At the r2SCAN ΔSCF on r2SCAN+rVV10 geometries level, an O atom (in C3H7O; bonded to C, and to Si of the surface) of reacted acetone (turned into C3H7O (with H from the slab, on Si)) on dimerized Si(100) (2×1) with a monolayer of H, one on each dimer atom (coverage 0.85 per nm²) (remark: other products may be lower) shows a core-level O 1s binding energy (from the vacuum level of the adsorbate-free surface, calibrated to one measured line) of 536.08 eV. At the ωB97X-D3(BJ) level, gaseous SnH (name: tin monohydride) shows a Sn-H distance of 1.768 Å. At the HSE06 + transition-state theory with a kT/h prefactor level, an O vacancy near the interface of SiO2 on the polar faces of GaN (0.7 Å into the amorphous SiO2 from interface 1, the Ga face, (0001), of GaN against SiO2, total charge +1, reaction: H in the O vacancy → the vacancy + H on a nearby anion) (remark: one path at one site in one model; not checked against measurements) shows a log10 of the zero-point-corrected forward rate per second (at 125 °C) of -15.1, a log10 of the zero-point-corrected forward rate per second (at 400 °C) of -3.4, a log10 of the zero-point-corrected reverse rate per second (at 125 °C) of -6.8 and a log10 of the zero-point-corrected reverse rate per second (at 400 °C) of 1.5. At the HSE06 ΔSCF on r2SCAN+rVV10 geometries level, a C atom (bonded to 2 H, C and Si) of intact adsorbed (3-aminopropyl)triethoxysilane on hydroxylated monoclinic HfO$_2$ ($\bar{1}$11) facet with 2.3 terminal OH and 2.3 μ-OH groups per nm² (coverage 0.76 per nm²) (remark: its lab check passed, but had no case like this; partly dissociated, with a bond stretched by over 18%; a bond of the surface opens) shows a core-level C 1s binding energy (from the vacuum level of the adsorbate-free surface, calibrated to one measured line) of 288.76 eV. At the HSE06 on r2SCAN geometries level, an In atom (bonded to 5 O; to 6 O without the defect; 2.56 Å from the defect) at an O vacancy (charge 0; the missing O was bonded to 3 In and 1 Zn; nearest metals Zn at 1.8 Å, In at 2.1 Å, In at 2.6 Å, In at 2.7 Å and Ga at 3.1 Å) in amorphous In-Ga-Zn oxide (In:Ga:Zn = 4:2:3) (remark: such values missed their lab check, which had only other elements; a learned potential made the glass) shows a quadrupole coupling C_Q of ¹¹⁵In of -214 MHz. According to r2SCAN+rVV10//rev-vdW-DF2, HiPr-amd adsorbed on Al/Co-terminated CoAl(110) (HiPr-amd: N,N'-diisopropylacetamidine) (remark: the same calculation in rev-vdW-DF2 missed its lab check; the program warned about an electronic state; the slab's lower magnetic state isn't used) has an adsorption energy (negative if bound) of -1.97 eV and a formation energy (against CH4(g), NH3(g) and H2(g)) of 5.63 eV. At the RPA@PBEsol//r2SCAN+rVV10 level, the H$_2$O/NiSi(010) adsorption system, bare substrate, Pnma axes with b < a and b < c (coverage 0.89 per nm², intact) (remark: not checked against measurements; the thin slab distorts; the surface is metastable, as it has a lower form) shows an adsorption energy (negative if bound) of -0.51 eV. According to hybrid DFT (HSE06), S at the O position (S$_\text{O}$) in quartz (SiO$_2$) in P3$_2$21 (charge +1, spin 1/2, about C1 symmetry, nucleus: O with 2 Si at 1.62 Å, 3.31 Å from the atom with the most spin) has an isotropic ¹⁷O hyperfine coupling a of -5.46 MHz, an axial ¹⁷O hyperfine coupling b (A∥ = a + 2b) of -2.03 MHz, a quadrupole coupling eQVzz/h of ¹⁷O of -5.27 MHz, a field-gradient asymmetry η of 0.36, a net spin on the atom (in its Voronoi cell) of 0.015 electrons and a net s spin on the atom (in its PAW sphere) of 0.001 electrons. According to scalar-relativistic Hartree-Fock, a free pair of neutral cobalt and hafnium atoms (lowest electronic state found, relative to the separate atoms) (remark: not checked against measurements; lacks spin-orbit coupling, which matters here) has an interaction energy (1 Å apart) of 128.4 eV, an interaction energy (1.1 Å apart) of 77.89 eV, an interaction energy (1.2 Å apart) of 48.11 eV, an interaction energy (1.3 Å apart) of 30.54 eV, an interaction energy (1.4 Å apart) of 20.32 eV and an interaction energy (1.5 Å apart) of 14.40 eV. At the r2SCAN-D4//ωB97X-D3(BJ) level, dissociative electron capture by gaseous BH$_2$(NH$_3$) to form the BH$_2$⁻ anion and neutral NH$_3$ (remark: not checked against measurements; a ground state's spin is unsure) shows a thermochemical threshold energy at 0 K of 0.92 eV. At the LAK on r2SCAN geometries level, an In atom (bonded to 5 O and 1 H; to 5 O without the defect; 1.85 Å from the defect) at an O vacancy holding one H (charge +1; as H on metal; the missing O was bonded to 2 In and 1 Ga; nearest metals In at 1.8 Å, In at 2.0 Å, Ga at 2.8 Å, In at 3.6 Å and Ga at 3.7 Å) in a-InGaO (In:Ga = 1:1) (remark: such values missed their lab check, which had only other elements; a learned potential made the glass; includes a lasting rearrangement of the glass) shows a quadrupole coupling C_Q of ¹¹⁵In of -236 MHz. At the PBEsol at r2SCAN's lattice level, an O–H defect pair (O$_\text{F}$–H$_\text{i}$) in CaF$_2$ in Fm$\bar{3}$m (charge 0, C3v symmetry) shows a bond length H-O (at the defect) of 0.975 Å and a distance H···F (to the nearest acceptor that the defect's H faces) of 2.302 Å. According to rev-vdW-DF2, SiH$_2$Cl$_2$_ad → SiHCl$_2$_ad + H_ad on RhSi(011) (MnP-type, Si-terminated, axes b < a < c) has a Si-H distance in the transition state (breaking bond) of 1.59 Å, a magnitude of the transition state's imaginary frequency (rigid slab) of 28 cm-1, a net Bader charge on the adsorbate in the transition state of -0.07 e and a zero-point correction to the forward barrier of -0.01 eV. At the DFT (r2SCAN) level, hexagonal SiC (4H, P6₃mc) containing 7.6×10²⁰ N atoms/cm³ in place of 1.56% of the C atoms (periodic array of neutral dopants, site beside 4 Si (quasi-cubic), at the undoped r2SCAN lattice, site symmetry 3m) (remark: the same calculation in HSE06 missed its lab check; another form is close in energy, and other methods may prefer it) shows a change from spin-orbit coupling in the optical effective mass (undoped host with as many electrons in rigid bands) of 0.0 %. According to ωB97M-V//ωB97X-D3(BJ), the dissociation of NiClBr⁻ into NiBr⁻ and Cl in the gas phase (remark: not checked against measurements; a ground state's spin is unsure) has a dissociation energy at 0 K of 5.35 eV. According to DFT (r2SCAN), a vacancy of Ge in diamond-cubic Ge in Fd-3m (net spin 1 μB at charge -3 and 0 μB at charge -4) (remark: one charge would lose its carrier to a band; the carrier changes its orbital on the way; depends on the cell's size; from an extrapolated curve; such barriers missed their lab check, and real ones can be far lower) has a classical capture barrier from the configuration-coordinate curves (electron capture at charge -3) of 0.34 eV. At the LDA on rescaled PBEsol geometries level, a NiSi$_2$(331) slab (fluorite structure, unreconstructed, terrace ending in a whole Si-Ni-Si layer, vicinal to (111), second lowest-energy edge termination in PBEsol at midway chemical potentials, whose least coordinated atom is Ni with 4 neighbours, with 1 fewer Si atom per period than the crystal and its terraces would have) (remark: not checked against measurements) shows a work function of 4.9 eV. According to optB88-vdW//rev-vdW-DF2, CH3CNC(CH2)CH2 adsorbed on Al-terminated θ-CuAl2(001) (remark: the same calculation in rev-vdW-DF2 missed its lab check) has a formation energy (against CH4(g), NH3(g) and H2(g)) of 4.05 eV. At the DFT (r2SCAN) level, the 30° basal-plane Shockley partial in SiC in P6$_3$mc (4H polytype, Burgers vector 1/3⟨1-100⟩, line along ⟨11-20⟩, glide plane (0001), core structure: glide set, with its core atoms paired along the line, dipole array with cores 17 Å apart) (remark: the same calculation in HSE06 missed its lab check) shows a highest filled level above the bulk valence band (over both cores, with a bulk gap of 2.61 eV) of 0.44 eV and a lowest empty level above the bulk valence band (over both cores, with a bulk gap of 2.61 eV) of 2.44 eV. At the LAK on r2SCAN geometries level, an O atom (bonded to 2 In and 1 Ga; 2.76 Å from the defect) at an O vacancy holding one H (charge +1; as H on metal; the missing O was bonded to 1 Ga and 2 Zn; nearest metals Ga at 1.9 Å, Zn at 2.0 Å, Zn at 2.3 Å, In at 3.0 Å and Ga at 3.4 Å) in amorphous In-Ga-Zn-O (In:Ga:Zn = 5:1:3) (remark: such values missed their lab check; a learned potential made the glass) shows a quadrupole coupling C_Q of ¹⁷O of 4.50 MHz. At the transition-state theory on RPBE//r2SCAN+rVV10 level, the etch step CCl4(g) → CCl3 (near the surface, with no covalent bond to it) + Cl (on 1 Al) (CCl4 breaking its C-Cl bond) on Al (111) surface, no adsorbates (1.10 nm² cell) (remark: not checked against measurements; the path was followed in a higher electronic state) shows a log10 of the rate of crossing the barrier in s⁻¹ (from the gas at 1 Torr, per free site, 600 °C) of 0.5. According to r2SCAN+rVV10, HCl on AlN(10$\bar{1}$0) with every top Al capped by one NH$_2$ and every top N capped by one H (coverage 1.08 per nm², reacted: split into Cl (unbound) and H (on N), 1 Cl-H bond opened) (remark: not checked against measurements; other products may be lower) has a reactive adsorption energy from the gas (negative if exothermic) of -1.53 eV. At the HSE06-D3(BJ)//r2SCAN+rVV10 level, the reaction [C4H9O3P]H* + Ru(EtCp)2 → [C4H9O3P]Ru(EtCp)* + EtCpH (Ru(EtCp)2 = bis(ethylcyclopentadienyl)ruthenium) at a full inhibitor layer of butylphosphonic acid (bound by BuPO3H2 + OH* → PC4H10O3* + H2O; 4.7 per nm²), less one molecule per cell, on a-Ta$_2$O$_5$ with a surface OH coverage of 4.7 per nm² (1.27 nm² cell) (remark: not checked against measurements; one patch of a glass that a learned potential made; the reference layer relaxed to a lower form; the separated products may be too high; the slab has a lower form) shows a reaction energy (from the separated reactants to the separated products) of 1.86 eV. At the ωB97M-V//ωB97X-D3(BJ) level, the gas-phase electron-impact dissociative ionization SiCl$_3$(OSiH$_3$) + e⁻ → SiH$_3$O⁺ (rearranged) + SiCl$_3$ + 2e⁻ (remark: not checked against measurements) shows a thermochemical threshold energy at 0 K of 11.93 eV. According to DFT (r2SCAN), InNi$_2$Lu$_2$ in Cmmm (axes c < a < b) has a lattice constant a of 3.820 Å, a lattice constant b of 13.964 Å and a lattice constant c of 3.570 Å. At the DFT (r2SCAN) level, interstitial H near the interface of SiO2 on Si(110) (7.7 Å into the Si from interface 1, bonded to 2 Si at charge +1, bonded to 1 Si at charge -1) (remark: one site in one model; the same calculation in HSE06 missed its lab check) shows an effective correlation energy U (charge 0) of -0.18 eV. According to rev-vdW-DF2, the reaction Ti(N(CH3)2)4* + H* → Ti(N(CH3)2)3* + HN(CH3)2* on Si-terminated TiSi(210) (axes b < c < a) (remark: this method puts whole depositions too far uphill) has a reaction energy (each species adsorbed separately) of -1.27 eV. At the DFT (PBEsol) level, Gd/Nb co-substituted Pca2₁ Hf$_{0.5}$Zr$_{0.5}$O$_2$ (Gd on 12.5% of cation sites, Nb on 12.5% of cation sites) (stress-free, one quasi-random Hf12Zr12Gd4Nb4O64 cell, uniform polarization reversal through the tetragonal structure) (remark: the same calculation in r2SCAN+rVV10 missed its lab check; real films switch at far lower fields) shows an intrinsic coercive field from the path's steepest slope (forward) of 7.5 MV/cm and an intrinsic coercive field from the path's steepest slope (backward) of 9.2 MV/cm. According to scalar-relativistic r2SCAN, a free pair of neutral ruthenium and cadmium atoms (lowest electronic state found) has an energy of the next electron configuration found above the lowest (1.6 Å apart) of 0.21 eV, an energy of the next electron configuration found above the lowest (1.8 Å apart) of 0.71 eV, an energy of the next electron configuration found above the lowest (2 Å apart) of 0.40 eV, an energy of the next electron configuration found above the lowest (2.2 Å apart) of 0.02 eV, an energy of the next electron configuration found above the lowest (2.4 Å apart) of 0.13 eV and an energy of the next electron configuration found above the lowest (2.6 Å apart) of 0.05 eV. According to TASK, H interstitial close to the Ge(001)/GeO$_2$ interface (0.8 Å into the amorphous GeO2 from interface 1, bonded to 1 O at charge +1, bonded to 1 O at charge -1) (remark: one site in one model; includes a wider rearrangement of the stack; the H stays a proton, with its electrons on the stack's own atoms; the same calculation in HSE06 missed its lab check) has a transition level above valence band of Ge (+1/-1) of 0.51 eV. At the hybrid DFT (HSE06) level, O interstitial in amorphous In-Zn-O (In:Zn = 1:1) (at a site where it rests at charge 0 as a peroxide ion, with O bonded to In at 2.16 Å, In at 2.16 Å, and O bonded to Zn at 2.01 Å, In at 2.23 Å, Fermi level at the conduction band minimum, against ½O2) (remark: a learned potential made the glass; not checked against measurements, and a related check on crystals missed; one site in one model) shows a formation energy (charge 0) of 0.67 eV and a formation energy (charge -2) of -0.32 eV. At the detailed balance with unit sticking on r2SCAN+rVV10//rev-vdW-DF2 level, cyclo-CH(CH$_2$CH$_3$)CH$_2$CH$_2$CH$_2$CH$_2$ adsorbed on Mo(110) (remark: the same calculation in rev-vdW-DF2 missed its lab check on binding energies) shows a log10 of the desorption rate constant in s⁻¹ (200 °C) of 7.1, a log10 of the desorption rate constant in s⁻¹ (300 °C) of 8.8 and a log10 of the desorption rate constant in s⁻¹ (400 °C) of 9.9.